crystal & system & method & remark & mean length of the bonds involved in the stretch [Å] & longitudinal interatomic force constant (Cartesian IFC) of the bond [eV/Å²] & share of the assigned vibration in the band [%] \\
\hline
hydroxylated (101) face of α-cristobalite SiO$_{2}$ with 4.9 OH nm⁻² present as single silanols & band of the Si-O stretch of OH bonded to Si (mixed with the bend of OH bonded to Si; motion of the slab's own bonds; the higher in wavenumber of 2 such; 5 modes per cell) at the reacting site after the step O-MoOCl3* + H → O-MoOCl2* + HCl (earlier: MoOCl4 binds at O-H and loses Cl as HCl), 1.6 nm² surface cell & r²SCAN+rVV10 & the product may have lower forms & 1.627 & 26.8 & 45 \\